Relaxed structures from a DFT study of CH3CHOH adsorbed on Mo(110) precovered with 1.7 C6H6 per nm²

They can include metastable forms and reference structures, such as a clean host or a free molecule. Learned potentials proposed many of the starting structures, and made any amorphous part.

A slab (C20H23Mo100O), relaxed in rev-vdW-DF2 with the first 50 atoms held:
144
Lattice="13.6343 0 0 -4.5448 12.8545 0 0 0 22.5" pbc="T T F"
Mo 0 0 6
Mo 2.727 0 6
Mo 5.454 0 6
Mo 8.181 0 6
Mo 10.907 0 6
Mo -0.909 2.571 6
Mo 1.818 2.571 6
Mo 4.545 2.571 6
Mo 7.272 2.571 6
Mo 9.998 2.571 6
Mo -1.818 5.142 6
Mo 0.909 5.142 6
Mo 3.636 5.142 6
Mo 6.363 5.142 6
Mo 9.089 5.142 6
Mo -2.727 7.713 6
Mo 0 7.713 6
Mo 2.727 7.713 6
Mo 5.454 7.713 6
Mo 8.181 7.713 6
Mo -3.636 10.284 6
Mo -0.909 10.284 6
Mo 1.818 10.284 6
Mo 4.545 10.284 6
Mo 7.272 10.284 6
Mo 0.909 1.286 8.226
Mo 3.636 1.286 8.226
Mo 6.363 1.286 8.226
Mo 9.089 1.286 8.226
Mo 11.816 1.286 8.226
Mo 0 3.856 8.226
Mo 2.727 3.856 8.226
Mo 5.454 3.856 8.226
Mo 8.181 3.856 8.226
Mo 10.907 3.856 8.226
Mo -0.909 6.427 8.226
Mo 1.818 6.427 8.226
Mo 4.545 6.427 8.226
Mo 7.272 6.427 8.226
Mo 9.999 6.427 8.226
Mo -1.818 8.998 8.226
Mo 0.909 8.998 8.226
Mo 3.636 8.998 8.226
Mo 6.363 8.998 8.226
Mo 9.089 8.998 8.226
Mo -2.727 11.569 8.226
Mo 0 11.569 8.226
Mo 2.727 11.569 8.226
Mo 5.454 11.569 8.226
Mo 8.181 11.569 8.226
Mo 2.747 0.004 10.448
Mo 8.19 -0.001 10.441
Mo 1.817 2.562 10.446
Mo 10.006 2.573 10.438
Mo 3.641 5.131 10.446
Mo 5.469 7.719 10.446
Mo 8.181 7.699 10.436
Mo -3.632 10.279 10.435
Mo 1.82 10.268 10.44
Mo 10.897 0.014 10.452
Mo 4.524 2.571 10.453
Mo 7.267 2.574 10.477
Mo 12.722 2.569 10.47
Mo -1.804 5.137 10.459
Mo 0.917 5.142 10.474
Mo 9.105 5.124 10.47
Mo 6.356 5.157 10.453
Mo -0.015 7.729 10.454
Mo 2.743 7.701 10.47
Mo 10.895 7.709 10.459
Mo -0.915 10.3 10.463
Mo 4.529 10.284 10.459
Mo 7.264 10.283 10.474
Mo -4.528 12.843 10.455
Mo 0.922 12.839 10.471
Mo 11.845 1.241 12.575
Mo 0.912 1.285 12.582
Mo 3.641 1.27 12.578
Mo 6.327 1.282 12.58
Mo -0.012 3.79 12.605
Mo 8.2 3.85 12.554
Mo -0.921 6.431 12.64
Mo 7.284 6.417 12.589
Mo 9.98 6.426 12.559
Mo 1.796 6.464 12.587
Mo 0.946 8.997 12.573
Mo 3.66 8.993 12.589
Mo 6.369 8.978 12.564
Mo 0.012 11.531 12.586
Mo 8.173 11.593 12.589
Mo 9.118 1.265 12.683
Mo 5.493 3.827 12.744
Mo 2.74 3.861 12.701
Mo 10.943 3.865 12.718
Mo 4.551 6.413 12.688
Mo -1.786 8.971 12.718
Mo 9.104 8.984 12.679
Mo 5.484 11.539 12.747
Mo -2.723 11.556 12.691
Mo 2.741 11.575 12.695
C -1.21 4.396 14.523
C 7.444 0.417 14.616
C 3.028 5.688 14.612
C 9.337 10.788 14.612
H 10.222 3.927 14.701
C 5.483 5.465 14.826
O -1.04 5.861 14.821
C 3.93 11.033 14.84
C 9.9 0.227 14.898
H 6.551 1.032 14.866
C 8.737 1.063 14.868
C 4.026 3.437 14.894
H -0.304 3.877 14.92
C 5.357 4.014 14.927
C 2.85 4.257 14.88
H 2.155 6.338 14.86
C 4.323 6.311 14.871
C 10.327 8.53 14.869
C -1.974 9.104 14.912
C 9.157 9.356 14.866
C -1.846 10.554 14.85
C -3 11.404 14.88
H 8.463 11.429 14.869
C 5.256 11.633 14.936
C 2.746 11.846 14.883
H 6.443 5.894 15.147
H -0.114 6.007 15.114
H 10.844 0.659 15.248
H 3.925 2.403 15.243
H 10.229 7.491 15.204
H 3.839 9.989 15.166
H -0.889 10.978 15.181
C 11.207 3.913 15.287
H 4.38 7.295 15.339
H 8.24 8.995 15.336
H 1.835 11.462 15.344
H -2.942 12.39 15.343
H 8.762 2.037 15.361
H 6.16 3.455 15.414
H 1.953 3.9 15.389
H -1.176 8.531 15.389
H 6.047 11.07 15.439
H 11.347 2.888 15.656
H 10.99 4.59 16.131

A slab (C20H23Mo100O), relaxed in rev-vdW-DF2 with the first 50 atoms held:
144
Lattice="13.6343 0 0 -4.5448 12.8545 0 0 0 22.5" pbc="T T F"
Mo 0 0 6
Mo 2.727 0 6
Mo 5.454 0 6
Mo 8.181 0 6
Mo 10.907 0 6
Mo -0.909 2.571 6
Mo 1.818 2.571 6
Mo 4.545 2.571 6
Mo 7.272 2.571 6
Mo 9.998 2.571 6
Mo -1.818 5.142 6
Mo 0.909 5.142 6
Mo 3.636 5.142 6
Mo 6.363 5.142 6
Mo 9.089 5.142 6
Mo -2.727 7.713 6
Mo 0 7.713 6
Mo 2.727 7.713 6
Mo 5.454 7.713 6
Mo 8.181 7.713 6
Mo -3.636 10.284 6
Mo -0.909 10.284 6
Mo 1.818 10.284 6
Mo 4.545 10.284 6
Mo 7.272 10.284 6
Mo 0.909 1.286 8.226
Mo 3.636 1.286 8.226
Mo 6.363 1.286 8.226
Mo 9.089 1.286 8.226
Mo 11.816 1.286 8.226
Mo 0 3.856 8.226
Mo 2.727 3.856 8.226
Mo 5.454 3.856 8.226
Mo 8.181 3.856 8.226
Mo 10.907 3.856 8.226
Mo -0.909 6.427 8.226
Mo 1.818 6.427 8.226
Mo 4.545 6.427 8.226
Mo 7.272 6.427 8.226
Mo 9.999 6.427 8.226
Mo -1.818 8.998 8.226
Mo 0.909 8.998 8.226
Mo 3.636 8.998 8.226
Mo 6.363 8.998 8.226
Mo 9.089 8.998 8.226
Mo -2.727 11.569 8.226
Mo 0 11.569 8.226
Mo 2.727 11.569 8.226
Mo 5.454 11.569 8.226
Mo 8.181 11.569 8.226
Mo 2.747 0.005 10.447
Mo 8.189 -0.001 10.441
Mo 1.817 2.563 10.445
Mo 10.006 2.573 10.438
Mo 3.64 5.131 10.445
Mo 5.469 7.719 10.447
Mo 8.182 7.699 10.436
Mo -3.631 10.28 10.435
Mo 1.82 10.268 10.44
Mo 10.897 0.015 10.452
Mo 4.524 2.572 10.453
Mo 7.267 2.574 10.477
Mo 12.722 2.57 10.469
Mo -1.804 5.138 10.459
Mo 0.917 5.143 10.474
Mo 9.105 5.125 10.47
Mo 6.355 5.157 10.454
Mo -0.015 7.729 10.454
Mo 2.743 7.701 10.47
Mo 10.895 7.71 10.459
Mo -0.915 10.301 10.463
Mo 4.529 10.284 10.459
Mo 7.264 10.283 10.474
Mo -4.528 12.844 10.454
Mo 0.923 12.84 10.471
Mo 11.845 1.242 12.575
Mo 0.911 1.286 12.581
Mo 3.641 1.272 12.578
Mo 6.327 1.284 12.58
Mo -0.013 3.791 12.605
Mo 8.2 3.851 12.554
Mo -0.922 6.433 12.64
Mo 7.285 6.417 12.59
Mo 9.98 6.426 12.559
Mo 1.796 6.466 12.587
Mo 0.946 8.999 12.573
Mo 3.661 8.994 12.588
Mo 6.369 8.979 12.564
Mo 0.011 11.533 12.586
Mo 8.172 11.593 12.589
Mo 9.117 1.265 12.683
Mo 5.492 3.827 12.744
Mo 2.739 3.862 12.699
Mo 10.943 3.866 12.717
Mo 4.551 6.413 12.688
Mo -1.785 8.972 12.719
Mo 9.105 8.985 12.681
Mo 5.485 11.539 12.747
Mo -2.723 11.56 12.689
Mo 2.741 11.576 12.696
C -1.212 4.396 14.523
C 7.447 0.423 14.615
C 3.031 5.696 14.612
C 9.332 10.786 14.61
H 10.218 3.932 14.694
C 5.486 5.465 14.822
O -1.037 5.859 14.823
C 3.931 11.039 14.843
C 9.902 0.231 14.895
H 6.554 1.039 14.865
C 8.74 1.069 14.868
C 4.022 3.442 14.895
H -0.308 3.873 14.922
C 5.355 4.014 14.927
C 2.849 4.265 14.879
H 2.161 6.349 14.86
C 4.328 6.315 14.871
C 10.341 8.536 14.866
C -1.965 9.122 14.914
C 9.163 9.353 14.865
C -1.849 10.572 14.856
C -3.009 11.411 14.879
H 8.453 11.42 14.866
C 5.258 11.637 14.936
C 2.748 11.852 14.884
H 6.447 5.891 15.143
H -0.107 6.001 15.104
H 10.847 0.663 15.243
H 3.918 2.408 15.245
H 10.251 7.496 15.201
H 3.84 9.995 15.171
H -0.896 11.004 15.187
C 11.201 3.917 15.283
H 4.389 7.298 15.34
H 8.252 8.985 15.342
H 1.836 11.469 15.345
H -2.96 12.402 15.334
H 8.765 2.043 15.362
H 6.155 3.454 15.417
H 1.95 3.911 15.387
H -1.162 8.553 15.387
H 6.048 11.076 15.441
H 11.337 2.893 15.655
H 10.983 4.597 16.123

A slab (C20H23Mo100O), relaxed in rev-vdW-DF2 with the first 50 atoms held:
144
Lattice="13.6343 0 0 -4.5448 12.8545 0 0 0 22.5" pbc="T T F"
Mo 0 0 6
Mo 2.727 0 6
Mo 5.454 0 6
Mo 8.181 0 6
Mo 10.907 0 6
Mo -0.909 2.571 6
Mo 1.818 2.571 6
Mo 4.545 2.571 6
Mo 7.272 2.571 6
Mo 9.998 2.571 6
Mo -1.818 5.142 6
Mo 0.909 5.142 6
Mo 3.636 5.142 6
Mo 6.363 5.142 6
Mo 9.089 5.142 6
Mo -2.727 7.713 6
Mo 0 7.713 6
Mo 2.727 7.713 6
Mo 5.454 7.713 6
Mo 8.181 7.713 6
Mo -3.636 10.284 6
Mo -0.909 10.284 6
Mo 1.818 10.284 6
Mo 4.545 10.284 6
Mo 7.272 10.284 6
Mo 0.909 1.286 8.226
Mo 3.636 1.286 8.226
Mo 6.363 1.286 8.226
Mo 9.089 1.286 8.226
Mo 11.816 1.286 8.226
Mo 0 3.856 8.226
Mo 2.727 3.856 8.226
Mo 5.454 3.856 8.226
Mo 8.181 3.856 8.226
Mo 10.907 3.856 8.226
Mo -0.909 6.427 8.226
Mo 1.818 6.427 8.226
Mo 4.545 6.427 8.226
Mo 7.272 6.427 8.226
Mo 9.999 6.427 8.226
Mo -1.818 8.998 8.226
Mo 0.909 8.998 8.226
Mo 3.636 8.998 8.226
Mo 6.363 8.998 8.226
Mo 9.089 8.998 8.226
Mo -2.727 11.569 8.226
Mo 0 11.569 8.226
Mo 2.727 11.569 8.226
Mo 5.454 11.569 8.226
Mo 8.181 11.569 8.226
Mo 2.738 0.011 10.447
Mo 8.188 0.001 10.432
Mo 10.003 2.569 10.431
Mo 3.637 5.133 10.445
Mo 0.007 7.715 10.428
Mo 8.172 7.707 10.442
Mo 1.818 10.273 10.435
Mo 9.992 10.284 10.432
Mo 10.918 0 10.474
Mo 1.808 2.562 10.454
Mo 4.518 2.578 10.451
Mo 7.265 2.579 10.47
Mo 12.717 2.573 10.475
Mo -1.81 5.141 10.462
Mo 0.912 5.143 10.484
Mo 9.098 5.128 10.465
Mo 6.351 5.162 10.454
Mo 2.744 7.705 10.478
Mo 5.464 7.724 10.454
Mo 10.904 7.713 10.464
Mo -0.913 10.289 10.463
Mo 4.529 10.286 10.46
Mo 7.262 10.279 10.478
Mo -4.522 12.847 10.454
Mo 0.915 12.849 10.455
Mo 0.884 1.278 12.594
Mo 3.65 1.266 12.573
Mo 6.318 1.286 12.571
Mo 11.814 1.261 12.567
Mo -0.023 3.796 12.608
Mo 8.198 3.853 12.552
Mo 7.292 6.416 12.594
Mo 9.966 6.437 12.562
Mo 1.784 6.475 12.589
Mo -1.753 8.952 12.592
Mo 0.918 9.012 12.58
Mo 3.653 9.005 12.59
Mo 6.36 8.992 12.574
Mo 0.003 11.55 12.58
Mo 9.097 1.273 12.677
Mo 5.485 3.835 12.742
Mo 2.73 3.856 12.698
Mo 10.929 3.871 12.714
Mo 4.55 6.42 12.689
Mo -0.951 6.458 12.668
Mo 9.105 9.008 12.687
Mo -2.711 11.559 12.665
Mo 2.723 11.581 12.674
Mo 5.452 11.564 12.748
Mo 8.186 11.566 12.751
C -1.235 4.381 14.524
C 7.37 0.428 14.606
C 3.022 5.694 14.611
C -2.846 9.818 14.609
H 10.207 3.881 14.71
H 6.476 1.045 14.849
C 5.477 5.463 14.827
O -1.075 5.845 14.822
C 3.837 11.04 14.826
C -3.834 12.074 14.819
C 9.823 0.225 14.876
C 8.665 1.073 14.851
C 4.014 3.44 14.89
H -0.319 3.868 14.909
C 5.348 4.013 14.925
C 2.841 4.263 14.877
H 2.151 6.345 14.863
C 4.319 6.312 14.873
H -1.96 9.187 14.856
C 9.492 9.193 14.871
C 8.342 10.046 14.89
C -2.666 11.244 14.855
C 8.463 11.494 14.927
C 5.17 11.629 14.925
C 2.662 11.859 14.87
H 0.812 0.264 15.146
H 6.438 5.89 15.149
H 10.761 0.659 15.241
H 3.911 2.406 15.239
H -0.181 5.998 15.195
H 7.399 9.612 15.241
H 3.741 9.995 15.154
C 11.191 3.883 15.295
H 4.379 7.296 15.342
H 9.447 8.209 15.342
H 1.736 11.475 15.302
H -1.74 11.613 15.301
H 8.693 2.036 15.367
H 6.147 3.452 15.416
H 1.944 3.91 15.389
H 5.927 11.07 15.476
H 7.708 12.067 15.467
H 11.343 2.859 15.664
H 10.971 4.559 16.137

A slab (C20H23Mo100O), relaxed in rev-vdW-DF2 with the first 50 atoms held:
144
Lattice="13.6343 0 0 -4.5448 12.8545 0 0 0 22.5" pbc="T T F"
Mo 0 0 6
Mo 2.727 0 6
Mo 5.454 0 6
Mo 8.181 0 6
Mo 10.907 0 6
Mo -0.909 2.571 6
Mo 1.818 2.571 6
Mo 4.545 2.571 6
Mo 7.272 2.571 6
Mo 9.998 2.571 6
Mo -1.818 5.142 6
Mo 0.909 5.142 6
Mo 3.636 5.142 6
Mo 6.363 5.142 6
Mo 9.089 5.142 6
Mo -2.727 7.713 6
Mo 0 7.713 6
Mo 2.727 7.713 6
Mo 5.454 7.713 6
Mo 8.181 7.713 6
Mo -3.636 10.284 6
Mo -0.909 10.284 6
Mo 1.818 10.284 6
Mo 4.545 10.284 6
Mo 7.272 10.284 6
Mo 0.909 1.286 8.226
Mo 3.636 1.286 8.226
Mo 6.363 1.286 8.226
Mo 9.089 1.286 8.226
Mo 11.816 1.286 8.226
Mo 0 3.856 8.226
Mo 2.727 3.856 8.226
Mo 5.454 3.856 8.226
Mo 8.181 3.856 8.226
Mo 10.907 3.856 8.226
Mo -0.909 6.427 8.226
Mo 1.818 6.427 8.226
Mo 4.545 6.427 8.226
Mo 7.272 6.427 8.226
Mo 9.999 6.427 8.226
Mo -1.818 8.998 8.226
Mo 0.909 8.998 8.226
Mo 3.636 8.998 8.226
Mo 6.363 8.998 8.226
Mo 9.089 8.998 8.226
Mo -2.727 11.569 8.226
Mo 0 11.569 8.226
Mo 2.727 11.569 8.226
Mo 5.454 11.569 8.226
Mo 8.181 11.569 8.226
Mo 1.818 2.551 10.433
Mo 10.002 2.563 10.435
Mo -1.797 5.144 10.44
Mo 3.65 5.142 10.441
Mo 6.356 5.155 10.446
Mo -0.015 7.715 10.446
Mo 5.464 7.709 10.445
Mo 10.898 7.71 10.445
Mo -0.896 10.275 10.446
Mo 3.64 12.835 10.447
Mo 5.47 0.008 10.452
Mo 10.89 -0.001 10.457
Mo 13.616 0.01 10.458
Mo 4.531 2.574 10.466
Mo 7.266 2.571 10.479
Mo 12.715 2.586 10.458
Mo 0.92 5.129 10.463
Mo 9.092 5.129 10.457
Mo 2.724 7.714 10.478
Mo 8.178 7.717 10.47
Mo -3.612 10.287 10.454
Mo 1.816 10.297 10.461
Mo 4.561 10.272 10.465
Mo 7.285 10.282 10.453
Mo -1.796 12.841 10.469
Mo 10.033 6.4 12.547
Mo 0.922 1.266 12.556
Mo 3.672 1.291 12.605
Mo 6.378 1.26 12.561
Mo -0.005 3.809 12.585
Mo 8.151 3.899 12.596
Mo -0.907 6.405 12.574
Mo 1.756 6.406 12.585
Mo 7.322 6.456 12.624
Mo 3.685 8.967 12.566
Mo 9.107 9.006 12.626
Mo 2.756 11.546 12.586
Mo 5.498 11.539 12.586
Mo 8.194 11.549 12.576
Mo -2.745 11.62 12.602
Mo 9.108 1.275 12.68
Mo 11.836 1.258 12.747
Mo 2.704 3.841 12.666
Mo 5.496 3.849 12.747
Mo 10.907 3.834 12.683
Mo 4.534 6.367 12.685
Mo -1.8 8.998 12.679
Mo 0.948 8.963 12.742
Mo 6.371 8.965 12.678
Mo 0.006 11.559 12.69
C 9.306 3.071 14.61
C 2.723 5.388 14.618
C 7.314 8.139 14.565
C -1.514 10.866 14.605
C 3.795 3.162 14.743
H 7.431 7.013 14.688
O 8.722 8.633 14.799
C 0.938 10.616 14.834
C 10.316 0.826 14.884
C 11.642 1.414 14.939
C 9.138 1.642 14.868
C 11.759 2.863 14.865
H 8.422 3.705 14.855
C 10.597 3.702 14.872
C 5.108 3.792 14.929
C 2.595 3.959 14.854
H 1.816 5.984 14.864
C 4.005 6.053 14.869
C -0.535 8.604 14.895
C 0.798 9.169 14.93
C -1.703 9.432 14.857
H -2.391 11.502 14.867
C -0.214 11.472 14.878
H 3.718 2.104 15.049
C 5.17 5.232 14.971
H 9.283 7.847 14.996
H -0.927 3.3 15.2
H -0.646 7.571 15.242
H 1.902 11.037 15.152
H 5.676 12.641 15.218
H 8.219 1.271 15.326
H 1.69 3.536 15.293
H 10.641 4.696 15.322
H -0.146 12.458 15.341
H 12.448 0.845 15.409
H 5.892 3.226 15.438
H 6.08 5.67 15.381
H 3.994 7.023 15.371
H 1.599 8.598 15.405
H -2.606 9.111 15.378
H 5.453 8.344 15.677
C 6.508 8.635 15.763
H 6.548 9.733 15.805
H 6.913 8.239 16.713
